DFT results

We ran LDA on Al1 Ga1 N2 [Cm] and found that its volume is 11 A^3/atom.